At the LDA level, a 2D sheet of PbS shows a VBM depth below vacuum of 4.55 eV.
According to WC, a (100)-oriented surface of Ta2NbAl9 (space group C2/m, monoclinic) (thickness t = 12.7 Å) has a density of electronic states g(E) within roughly 0.2 eV on either side of the Fermi level of 0.565 states/eV per atom.
According to PBEsol, Ti3GeN4O2 (space group P1, triclinic) (remark: doubtful) has a hole effective mass (harmonic mean over directions) of 1.830 mₑ.
According to r2SCAN, Ni8GeSi3 (space group Pm, monoclinic) has a density of electronic states g(E) within roughly 0.4 eV on either side of the Fermi level of 0.410 states/eV per atom.
According to PBEsol, a 2D sheet of ZrSeTe has an electron work function of 4.94 eV.
According to PET-MAD-S 1.6 (machine-learned potential), Cs2SeBr6 (space group Fm-3m, cubic) has a mean atomic volume of 35.8 A^3/atom.
According to r2SCAN, a (010)-oriented surface of Sc3In2N5 (space group Immm, orthorhombic) (thickness t = 9.1 Å) has a VBM depth below vacuum of 4.08 eV.
At the AM05 level, CrTaO4 (space group Cmmm) shows a density of electronic states g(E) within roughly 0.2 eV on either side of the Fermi level of 0.141 states/eV per atom, a spin polarisation in the vicinity of the Fermi level of 98.13 % and a maximum spin magnetic moment on a single atom of 2.332 μ_B.
According to PBEsol, Cu2MnGaTe4 (space group I-4) has a density of electronic states g(E) within roughly 0.4 eV on either side of the Fermi level of 0.304 states/eV per atom, a spin polarisation in the vicinity of the Fermi level of 70.00 % and a maximum spin magnetic moment on a single atom of 3.773 μ_B.
According to PBEsol, Au4Ga2Sn4BiSb (space group P-42m, tetragonal) has a calculated bandgap of 0.00 eV.
At the PBEsol level, a (110)-oriented surface of chalcopyrite CuAlTe2 (thickness t = 8.5 Å) shows a γ_surf of 0.41 J m-2.
According to PBE, KCrSbAsS7 (space group P1, triclinic) has a net magnetization of 0.27 μB per atom.
At the PBE+D3(BJ) level, a 2D sheet of InAlS3 (space group Cm, monoclinic) (layer count 1) shows a nearest-neighbor distance averaged over all atoms of 2.399 angstrom, a thickness excluding van der Waals radii of 5.912 angstrom, a unit-cell edge length a of 3.661 angstrom and a cell parameter along the b axis of 6.303 angstrom.
At the PET-OMat-S (machine-learned potential) level, the neutral S vacancy in GeS2 (space group I-42d, tetragonal) (24-atom simulation cell, Ge-rich chemical potentials) shows a formation energy of 0.84 eV.
At the r2SCAN level, Mo2ZrTi2N5 (space group C2/m) shows a mean atomic volume of 10.3 A^3/atom.
At the PBE+D3(BJ) level, a 2D sheet of SiP2 (space group Pbam, orthorhombic) (thickness of 2 layers) shows an E_vac − E_CBM of 4.22 eV.